corundum-type V2O3 in R-3c, (10-11) surface, 6.0 Å film
functional: HSE12
remark: doubtful: this k-mesh is coarse for a metal
electron affinity (EA): 4.00 eV

YHBrI in No. 160, freestanding sheet, 1L nanosheet
functional: TASK
remark: doubtful
electron affinity (EA): 2.18 eV

SrAlSiH, (11-20) film, about 8 Å thick
functional: HSE
electron affinity (EA): 3.34 eV

InPO₄ (indium(III) phosphate) in No. 82, (100) facet, 5.2 Å thin film
functional: GGA-PBEsol
electron affinity (EA): 5.13 eV

YAsS₄ in No. 2, freestanding sheet, 1L nanosheet
functional: r2SCAN+D3(BJ)
electron affinity (EA): 4.87 eV

CsGdTe₄ in No. 125, (100) facet, 6.8 Å thin film
functional: PBEsol+U+SOC
electron affinity (EA): 3.85 eV

InGa₂Al₂Sb₅ in No. 8, (010) facet, 6.6 Å thin film
functional: HSE
electron affinity (EA): 4.53 eV

NaYTl₂Cl₆ in No. 148, (112̄0) facet, 15.0 Å thin film
functional: SOGGA
electron affinity (EA): 3.14 eV